DFT results

formula & symmetry & case & method & remark & result \\
\hline
clean (001) surface of C54-type TiSi$_2$ & - & MoCl5 adsorbed on a full inhibitor layer of (dimethylamino)trimethylsilane (bound by SiMe3(NMe2) → SiC3H9* + C2H6N*; 1.3 per nm²), 1.57 nm² cell & rev-vdW-DF2//r2SCAN+rVV10 & not checked against measurements; includes a rearrangement of the surface; the slab has a lower form & adsorption energy for molecular (undissociated) adsorption, negative if favourable -6.43 eV \\
gadolinium-doped Hf$_{0.5}$Zr$_{0.5}$O$_2$ in the polar Pca2_1 phase, Gd on 12.5% of cation sites with compensating V_O on 3.12% of O sites & - & (001) film at 0% biaxial strain, one quasi-random Hf14Zr14Gd4O62 cell, single domain, axis 1 the long one and 3 along the polarization as counted from fluorite & r2SCAN+rVV10 & not checked against measurements & effective thin-film piezoelectric coefficient d$_{33}$,f (substrate-clamped, along the surface normal) -2.19 pm/V \\
one Cu atom filling a single Al vacancy 4.9 Å beneath the Al/Sc-terminated (111) facet of Al$_3$Sc & - & - & rev-vdW-DF2 & - & vertical offset of Cu above the highest atoms of the clean substrate -4.95 Å; Cu displacement from the ideal lattice site 0.04 Å; shortest Cu–Al distance 2.81 Å; shortest Cu–Sc distance 2.91 Å; AIM atomic charge q_Cu -0.90 e; largest atomic displacement in the host lattice 0.09 Å \\
Ni$_5$Al$_3$ & Cmmm, #65 & Ni vacancy defect, the 2a Ni site, with the a axis shorter than b & PBEsol + defect scattering theory & not checked against measurements & Tr(Δρ$_0$)/(3c) (c → 0) 12.4 μΩ cm per at.% \\
bond scission of adsorbed CH$_3$NH that gives CH$_2$NH* and H* on copper (111) & - & - & rev-vdW-DF2 & this method missed its lab check & activation barrier relative to the adsorbed reactant 1.11 eV \\
*CHNH → *HCN + *H on the Al/Ir-terminated IrAl(110) facet & - & - & RPBE//rev-vdW-DF2 & - & activation barrier relative to the adsorbed reactant 1.43 eV \\
substitutional C at the Si site near the interface between SiO$_2$ and the polar faces of 4H-SiC & - & 0.8 Å into the 4H-SiC from interface 1, the Si face, (0001), of 4H-SiC against SiO2 & hybrid DFT (HSE06) & one site in one model; a metastable level; this method missed its lab check & 0/-1 trap level above the valence band edge of 4H-SiC 3.01 eV; -1/-2 trap level above the valence band edge of 4H-SiC 2.97 eV \\
amorphous In-Ga-Zn oxide (In:Ga:Zn = 1:3:6) & - & Zn atom (bonded to 5 O; 3.72 Å from the defect) at an O vacancy holding two H (charge 0; as two H on metals; the missing O was bonded to 1 Ga and 3 Zn; nearest metals Ga at 1.9 Å, Zn at 2.0 Å, Zn at 2.0 Å, Zn at 2.3 Å and Ga at 3.4 Å) & DFT (r2SCAN) & such values missed their lab check; a learned potential made the glass & ⁶⁷Zn NQCC (C_Q) 11.7 MHz; η (EFG) 0.64 \\
dissociative ionization of gaseous YH$_2$(OH) by electron impact to give YH$_2$ + OH⁺ + 2 e⁻ & - & - & ωB97M-V//ωB97X-D3(BJ) & not checked against measurements & thermodynamic threshold energy at 0 K 18.64 eV \\
a-In–Ga–Zn–O with cation ratio In:Ga:Zn = 5:1:3 & - & O atom (bonded to 3 In and 1 Zn; 3.47 Å from the defect) at interstitial H (charge +1; as a hydroxyl; nearest metals Zn at 2.4 Å, In at 2.7 Å, In at 2.9 Å, In at 2.9 Å and In at 2.9 Å) & DFT (r2SCAN) & such values missed their lab check; a learned potential made the glass; includes a lasting rearrangement of the glass & C_Q(¹⁷O) -2.38 MHz; η (EFG) 0.79 \\
a-Si$_3$N$_4$ with 4.3 NH$_2$/nm² and 4.3 NH/nm² & - & reaction C2H7ClNSi* + H* → C2H8ClNSi at a full inhibitor layer of dichlorodimethylsilane (bound by SiMe2Cl2 + H* → SiC2H6Cl* + HCl; 2.6 per nm²), 1.16 nm² cell & transition-state theory on ωB97M-V//r2SCAN+rVV10 & r2SCAN+rVV10 missed its lab check on layers' densities and losses; its edge-sharing tetrahedra may be unusually reactive; one patch of a glass that a learned potential made; the products lie above the transition state; the slab has a lower form & k$_B$ T² d ln k$_{fwd}$/dT at 250 °C 2.49 eV; log10 of the first-order rate constant of the forward reaction in s⁻¹ at 250 °C -10.9 \\
S-substituted anatase TiO$_2$ (1 S on O sites per 8 formula units) & - & stress-free & r2SCAN+rVV10 & this method missed its lab check; these methods wrongly put other TiO2 phases below rutile & total-energy difference (this phase minus rutile) -2.3 meV per formula unit \\
amorphous In-Ga-Zn oxide (In:Ga:Zn = 3:1:2) & - & O atom (bonded to 2 Ga and 1 Zn at 1.81 to 1.91 Å), defect-free, quenched sample 4 & DFT (r2SCAN) & such values missed their lab check; a learned potential made the glass & C_Q(¹⁷O) 2.40 MHz; η (EFG) 0.58 \\
pair of neutral C and P atoms in vacuum & - & lowest electronic state found & scalar-relativistic r2SCAN & - & energy difference ΔE between the second-lowest and lowest electronic configurations found at a separation of 0.07 Å 0.04 eV; energy difference ΔE between the second-lowest and lowest electronic configurations found at a separation of 0.1 Å 0.31 eV; energy difference ΔE between the second-lowest and lowest electronic configurations found at a separation of 0.125 Å 0.67 eV; energy difference ΔE between the second-lowest and lowest electronic configurations found at a separation of 0.15 Å 0.51 eV; energy difference ΔE between the second-lowest and lowest electronic configurations found at a separation of 0.2 Å 0.63 eV; energy difference ΔE between the second-lowest and lowest electronic configurations found at a separation of 0.8 Å 0.85 eV \\
PF$_3$* → PF$_2$* + F* on Ru/Si-terminated RuSi(110) with the CsCl structure & - & - & RPBE//rev-vdW-DF2 & not checked against measurements & ΔE$_{rxn}$ (species adsorbed separately) 0.04 eV \\
SiO$_2$-covered Si$_3$N$_4$ & - & N atom (bonded to 2 Si at 1.62 to 1.65 Å with an angle of 140°; 3.2 Å from the defect's centre; 2.5 Å into the amorphous Si3N4 from the interface) at a Si dangling bond (backed by two N and one O) (charge -1; 0.2 Å into the amorphous Si3N4 from the interface) in a stack & PBEsol ΔSCF on HSE06 geometries & atoms' shifts narrowly missed their lab check; one small model of the interface & N 1s core-level shift relative to the same atom in the defect-free structure -2.38 eV; N 1s binding-energy shift excluding final-state screening, vs. the same atom with no defect -2.14 eV; final-state component of the N 1s CLS vs. the same atom in the defect-free cell -0.24 eV \\